Zr$_9$S$_2$(211) (space group I4$_1$/amd) / DFT-r2SCAN / γ$_{surf}$: 1.7 J/m2
BaLaNi4In4 (space group P2/m), (100) surface, no spin / DFT-PBEsol / γ$_{surf}$: 0.8 J/m2
Tl2Se2O7 (space group C2/c), (010) surface / r²SCAN+rVV10 / γ$_{surf}$: 0.3 J/m2
TiTa4N5 (space group P63/mmc), (10-13) surface / DFT-r2SCAN / γ$_{surf}$: 2.9 J/m2
Zr$_9$O$_2$N$_4$(01$\bar{1}$3) (space group P$\bar{3}$c1) / DFT-r2SCAN / γ$_{surf}$: 2.1 J/m2
TaWSi$_4$(11$\bar{2}$3) (space group P6$_4$22) / DFT-r2SCAN / γ$_{surf}$: 2.2 J/m2
Li3N (space group Pm-3n), (110) surface / DFT-r2SCAN / γ$_{surf}$: 0.0 J/m2
Ti8Ge16O47Se (space group P1), (1-10) surface / DFT-r2SCAN / γ$_{surf}$: 0.7 J/m2
Pt6AlSi2 (space group P-62m), (11-21) surface / DFT-r2SCAN (remark: perhaps lowered by a distortion) / γ$_{surf}$: 1.4 J/m2
La$_2$Ir$_2$O$_7$(010) (space group Cmc2$_1$) / DFT-r2SCAN / γ$_{surf}$: 0.7 J/m2
MgZn$_2$Be$_2$Te$_5$(101) (space group I$\bar{4}$m2) / DFT-r2SCAN / γ$_{surf}$: 0.4 J/m2
HfTa$_2$C$_2$(01$\bar{1}$2) (space group P$\bar{3}$m1) / DFT-r2SCAN / γ$_{surf}$: 2.2 J/m2
In$_2$GaN$_3$(33$\bar{1}$) (space group Cm) / DFT-r2SCAN / γ$_{surf}$: 1.6 J/m2
CsMoReO$_7$(010) (space group Cc) / r²SCAN+U+rVV10 / γ$_{surf}$: 0.2 J/m2
Mn$_3$H$_{13}$P$_7$O$_{17}$(001) (space group P1) / r²SCAN+U+rVV10 / γ$_{surf}$: 0.0 J/m2
Ac$_4$Cu$_2$Te$_3$(113) (space group C2/m) / DFT-r2SCAN / γ$_{surf}$: 0.6 J/m2
ScAg$_3$Hg$_2$(20$\bar{1}$) (space group P2$_1$/m) / DFT-r2SCAN / γ$_{surf}$: 0.9 J/m2
LaCoSi(210) (space group P2$_1$3), non-spin-polarized / DFT-r2SCAN / γ$_{surf}$: 1.4 J/m2
Sn9Te10 (space group P4/mmm), (001) surface / r²SCAN+rVV10 / γ$_{surf}$: 0.3 J/m2
rhodium phosphate(110) (space group C2/m) / DFT-r2SCAN / γ$_{surf}$: 0.8 J/m2
AgGaOS (space group P21/c), (110) surface / DFT-r2SCAN / γ$_{surf}$: 0.3 J/m2
LiThCu$_4$(10$\bar{1}$2) (space group P6$_3$mc) / DFT-r2SCAN / γ$_{surf}$: 1.4 J/m2
AgCdBeAlS$_4$(102) (space group I$\bar{4}$) / r²SCAN+rVV10 / γ$_{surf}$: 0.7 J/m2
ZrTa$_2$C(021) (space group Cmmm) / DFT-r2SCAN / γ$_{surf}$: 2.6 J/m2
CrO(PO4) (space group Pnma), (001) surface / DFT-r2SCAN / γ$_{surf}$: 0.6 J/m2
Cs$_4$NaSnWO$_3$F$_9$(01$\bar{1}$5) (space group R3m) / DFT-r2SCAN / γ$_{surf}$: 0.2 J/m2
YSbSi$_2$As$_8$Te$_6$(101) (space group P$\bar{1}$) / DFT-r2SCAN (remark: perhaps lowered by a distortion) / γ$_{surf}$: 0.3 J/m2
calcium oxalate(100) (space group Pmna) / DFT-r2SCAN / γ$_{surf}$: 0.3 J/m2
BaHgO$_2$(10$\bar{1}$0) (space group P6$_3$/mcm) / r²SCAN+rVV10 / γ$_{surf}$: 0.5 J/m2
Sr$_4$PtBO$_3$N(013) (space group Imm2) / r²SCAN+rVV10 / γ$_{surf}$: 0.8 J/m2
Mg$_2$InPN$_4$(102) (space group I$\bar{4}$2m) / r²SCAN+rVV10 / γ$_{surf}$: 2.0 J/m2
KCu$_2$Si$_2$(103) (space group I4/mmm) / DFT-r2SCAN / γ$_{surf}$: 0.4 J/m2